Simulation summary

Compound	Case	Theory	Remark	Result
clean GaAs(001)-c(4×4)α surface	reaction H2O(g) → OH* + H* (dissociative adsorption; OH goes to the Ga atom and H to the As atom) at the two atoms of one dimer (bare Ga and bare As), the dimer is the middle one of its block, 1.28 nm² cell	RPBE//r2SCAN+rVV10	r2SCAN+rVV10 missed its lab check on barriers	activation barrier (from the adsorbed state) 1.38 eV; transition-state energy (relative to the separated reactants) 1.12 eV; reverse barrier 0.97 eV
hydroxylated α-cristobalite SiO$_{2}$(101) surface with a single-silanol density of 4.9 OH/nm²	etch step (*O)3SiF + FNO(g) → (*O)2SiF2 + *ONO (FNO breaking the Si-O back bond), 1.63 nm² cell	RPBE//r2SCAN+rVV10	r2SCAN+rVV10 missed its lab check on barriers; a lower path may exist	activation barrier (from the adsorbed state) 1.34 eV; transition-state energy (relative to the separated reactants) 1.21 eV; reverse barrier 0.04 eV
Ge(110) surface with each topmost Ge atom bonded to one H atom	etch step (*Ge)(*GeH)2Ge• + C2F6(g) → (*Ge)(*GeH)2GeF + CF3(CF2)(g) (the dangling bond taking F from C2F6), 1.36 nm² cell	RPBE//r2SCAN+rVV10	r2SCAN+rVV10 missed its lab check on barriers; semilocal DFT tends to lower or remove radicals' barriers	activation barrier (from the adsorbed state) 1.19 eV; transition-state energy (relative to the separated reactants) 1.29 eV; reverse barrier (from the adsorbed products) 0.75 eV; overall barrier (largest rise from any state to a later one, desorption included) 1.29 eV
surface-fluorinated bixbyite In$_{2}$O$_{3}$(111) (F coverage: 3.4 atoms/nm²)	ligand transfer F* + SiBr4 → Br* + SiFBr3, which hands Br to a top In atom (originally bonded to 3 O and 3 F), 1.78 nm² cell	r2SCAN+rVV10	this method missed its lab check on barriers; a higher saddle may lie on the way; a lower path may exist; the barrier may be largely the molecule's release from another site; the reagent may bind far more strongly at the surface's O	activation barrier (from the adsorbed state) 1.15 eV; overall barrier (largest rise from any state to a later one, desorption included) 1.15 eV
H-covered Si(110) surface, apart from the reacting sites	reaction Cl* + H* → HCl(g) (recombinative desorption) at two top atoms that face each other across a trough (Si-Cl and Si-H), 1.25 nm² cell	HSE06-D3(BJ)//r2SCAN+rVV10	r2SCAN+rVV10 missed its lab check on barriers	activation barrier 2.96 eV; reverse barrier (from the adsorbed products) 0.10 eV; overall barrier (largest rise from any state to a later one, desorption included) 3.13 eV
β-Si3N4(0001) with 6.0 F and 6.0 NH per nm²	etch step (*N)SiF3 + H(g) → *N• + SiHF3(g) (H• breaking the last Si-N back bond, from the Si side; once the site has reacted with 2 HF), 1.50 nm² cell	RPBE//r2SCAN+rVV10	r2SCAN+rVV10 missed its lab check on barriers; a lower path may exist; semilocal DFT tends to lower or remove radicals' barriers	activation barrier (from the adsorbed state) 0.40 eV; transition-state energy (relative to the separated reactants) 0.48 eV; reverse barrier (from the adsorbed products) 0.68 eV; overall barrier (largest rise from any state to a later one, desorption included) 0.48 eV
sixfold-coordinated site on the α-AlF$_{3}$ (01-12) surface	ligand transfer F* + NbCl5 → Cl* + NbFCl4, which hands Cl to a top Al atom (originally bonded to 6 F), 1.92 nm² cell	HSE06-D3(BJ)//r2SCAN+rVV10	r2SCAN+rVV10 missed its lab check on barriers; a higher saddle may lie on the way; a lower path may exist	activation barrier (from the adsorbed state) 1.24 eV; transition-state energy (relative to the separated reactants) -0.45 eV; reverse barrier (from the adsorbed products) 1.05 eV
InN (10-10) surface, otherwise clean	reaction Ga(C2H5)3(g) + NH2* → NH(Ga(C2H5)2)* + C2H6(g) (exchange with a surface group; the two bonds swap partners) at a surface In atom, a neighbouring N bears H, 1.61 nm² cell	r2SCAN+rVV10	not checked against measurements; a higher saddle may lie on the way; other bonds change too; the surface rearranged as it relaxed	activation barrier (from an intermediate) 2.73 eV; transition-state energy (relative to the separated reactants) -0.06 eV; reverse barrier (from an intermediate) 1.80 eV; overall barrier (largest rise from any state to a later one, desorption included) 2.80 eV
hydroxylated anatase TiO2(001), with 4.7 terminal OH per nm²	reaction O-H* + TiF4 → O-TiF3* + HF (first ligand exchange), 1.28 nm² cell	RPBE//r2SCAN+rVV10	r2SCAN+rVV10 missed its lab check on barriers; the saddle covers only part of the step	activation barrier (from the adsorbed state) 0.20 eV; transition-state energy (relative to the separated reactants) 0.33 eV; reverse barrier (from the adsorbed products) 0.18 eV; overall barrier (largest rise from any state to a later one, desorption included) 0.38 eV
AlN(0001) carrying three F atoms per four outermost-layer Al atoms	etch step *AlF2 + *N + HF(g) + H2O(g) → *AlF2-F + *N-H + H2O(g) (HF splitting its H-F bond over AlF2 and N, with H2O as the proton's relay), 1.00 nm² cell	rev-vdW-DF2//r2SCAN+rVV10	not checked against measurements; a barrierless path may exist; a higher saddle may lie on the way; a lower path may exist; the polar slab has an unscreened field; the saddle covers only a later part of the step	activation barrier (from the adsorbed state) 2.35 eV; transition-state energy (relative to the separated reactants) -1.34 eV
bare Ag(111)	etch step CH3F(g) → CH3 (on 2 Ag) + F (on 3 Ag) (CH3F breaking its C-F bond), 1.15 nm² cell	r2SCAN+rVV10	not checked against measurements	activation barrier (from the adsorbed state) 1.42 eV; transition-state energy (relative to the separated reactants) 1.16 eV; reverse barrier 1.22 eV; overall barrier (largest rise from any state to a later one) 1.42 eV
Zn$_{2}$SiO$_{4}$ glass	reaction Si-O + NH3 → Si-NH2 + H-O of one molecule with one Si-O bond, at one 1.61 Å bond picked as typical, with the attacked Si bonded to 4 O, and the leaving O to 1 Si and 2 Zn at angles of 108° and 143° to the bond	PBE0-D3(BJ) on r2SCAN+rVV10 geometries	barely checked against measurements; a learned potential made the glass; other bonds change too; probably about 0.2 eV too low, to judge by coupled cluster on molecules; the search is unsure in glasses with a metal; includes the molecule's move from another atom, where it may react more easily; the attacked bond doesn't fully break	activation barrier (from the molecule's lowest state beside the bond) 1.74 eV
hydroxylated HfO$_{2}$ (monoclinic) (-111), 2.3 terminal + 2.3 bridging OH/nm^2	reaction O-H* + O-Hf(OtBu)3* → (O)2Hf(OtBu)2* + tBuOH (later ligand exchange; following O-H* + Hf(OtBu)4 → O-Hf(OtBu)3* + tBuOH; the grafted Hf is bonded to two O of the surface), 1.31 nm² cell	r2SCAN+rVV10	this method missed its lab check on barriers; a higher saddle may lie on the way; a lower path may exist; may be largely strain; the saddle may be that of another motion	activation barrier 1.48 eV; reverse barrier (from the adsorbed products) 0.23 eV
clean GaSb(110)	etch step (*Sb)2(*SbCl)GaCl → the surface without it + GaCl(g) (GaCl leaving; once the site has reacted with 1 Cl2), 1.58 nm² cell	RPBE//r2SCAN+rVV10	not checked against measurements; it's only for a move to another site; the saddle may be that of another motion	activation barrier 1.36 eV; reverse barrier (from the adsorbed products) 0.90 eV; overall barrier (largest rise from any state to a later one, desorption included) 1.36 eV
LiF(100) surface	ligand transfer F* + HfCl4 → Cl* + HfFCl3, which hands Cl to a top Li atom (originally bonded to 5 F), 1.18 nm² cell	RPBE//r2SCAN+rVV10	r2SCAN+rVV10 missed its lab check on barriers; no saddle was found	activation barrier (from the adsorbed state) 0.18 eV
H:3C-SiC(001) (2×1 reconstruction)	reaction SiH2Cl2(g) + H* → SiH2Cl* + HCl(g) (exchange with a surface group; the two bonds swap partners) at a surface Si atom, 1.52 nm² cell	rev-vdW-DF2//r2SCAN+rVV10	not checked against measurements	activation barrier (from the adsorbed state) 2.47 eV; transition-state energy (relative to the separated reactants) 2.18 eV; reverse barrier (from the adsorbed products) 1.49 eV; overall barrier (largest rise from any state to a later one, desorption included) 2.47 eV
amorphous SiC:H with a hydrogen content of 42 at.% (simulation cell Si$_{40}$C$_{44}$H$_{60}$)	reaction Si-CH3 + CH3OH → Si-OCH3 + CH4 of one molecule with one Si-CH3 bond, at the bond with the lowest transition state found	r2SCAN on r2SCAN+rVV10 geometries	barely checked against measurements; the glass is a bond-switching model; probably about 0.2 eV too low, to judge by coupled cluster on molecules	activation barrier (from the molecule's lowest state beside the bond) 1.51 eV
Si$_{0.5}$Ge$_{0.5}$(100)-(2×1):Cl (one Cl per dimer atom)	etch step (*Si)GeCl3 → *SiCl + GeCl2(g) (GeCl2 leaving; once the site has reacted with 2 HCl), at the Ge that starts bonded to Cl at 2.15, Cl at 2.15, Cl at 2.15 and Si at 2.43 Å, whose 2.15 Å bond breaks, whose 2.43 Å bond breaks, 1.22 nm² cell	RPBE//r2SCAN+rVV10	r2SCAN+rVV10 missed its lab check on barriers; includes the strain of a crowded layer; one random arrangement of the alloy	activation barrier 0.63 eV
amorphous CaMgSi2O6	reaction Si-O + NH3 → Si-NH2 + H-O of one molecule with one Si-O bond, at one 1.68 Å bond picked as typical, with the attacked Si bonded to 4 O, and the leaving O to 2 Si and 1 Ca at angles of 89° and 124° to the bond	rev-vdW-DF2 on r2SCAN+rVV10 geometries	barely checked against measurements; a learned potential made the glass; other bonds change too; probably about 0.2 eV too low, to judge by coupled cluster on molecules; the search is unsure in glasses with a metal; the highest of 2 saddles; includes the molecule's move from another atom, where it may react more easily	activation barrier (from the molecule's lowest state beside the bond) 0.49 eV
glassy HfF$_{4}$	ligand transfer F* + Si(CH3)3(NMe2) → NMe2* + SiF(CH3)3, which hands NMe2 to a top Hf atom (originally bonded to 6 F), 1.39 nm² cell	rev-vdW-DF2//r2SCAN+rVV10	r2SCAN+rVV10 missed its lab check on barriers; one site of one small amorphous model	activation barrier (from the adsorbed state) 1.33 eV; transition-state energy (relative to the separated reactants) -0.04 eV; reverse barrier (from the adsorbed products) 0.74 eV; overall barrier (largest rise from any state to a later one, desorption included) 1.33 eV
bare GeO$_{2}$ rutile (110)	etch step CH3F(g) → CH3 (on 1 O) + F (on 1 Ge) (CH3F breaking its C-F bond), 1.07 nm² cell	RPBE//r2SCAN+rVV10	not checked against measurements; sensitive to the slab's thickness	activation barrier (from the adsorbed state) 1.52 eV; transition-state energy (relative to the separated reactants) 1.53 eV; reverse barrier 2.48 eV
AlAs (110) surface, otherwise clean	reaction Ga(C2H5)2* → GaC2H5* + H* + C2H4(g) (β-hydride elimination; the group's β H atom goes to a surface Al atom that is three or more bonds from its site) at two bonded surface atoms (Al-H and As-Ga(C2H5)2), 1.36 nm² cell	ωB97M-V//r2SCAN+rVV10	not checked against measurements	activation barrier 1.54 eV; reverse barrier (from the adsorbed products) 0.74 eV; overall barrier (largest rise from any state to a later one, desorption included) 1.54 eV
hydrogenated amorphous silicon, with 10% H (modelled as H12Si108)	reaction Si-H + CH3OH → Si-OCH3 + H2 of one molecule with one Si-H bond, mean over 3 typical bonds	r2SCAN on r2SCAN+rVV10 geometries	barely checked against measurements; a learned potential made the glass; probably about 0.2 eV too low, to judge by coupled cluster on molecules	activation barrier (from the molecule's lowest state beside the bond) 2.37 eV
hydroxylated (0001) surface of α-Al$_{2}$O$_{3}$, with terminal and bridging OH at 5.1 and 5.1 nm⁻² respectively	etch step *Al + *OH + HCl(g) + H2O(g) → *Al-Cl + H2O(g) + H2O(g) (HCl turning OH into H2O, with H2O as the proton's relay), 1.37 nm² cell	RPBE//r2SCAN+rVV10	not checked against measurements; a higher saddle may lie on the way; the saddle covers only a later part of the step	activation barrier (from the start of the path) 0.19 eV; transition-state energy (relative to the separated reactants) -0.55 eV; overall barrier (largest rise from any state to a later one, desorption included) 0.66 eV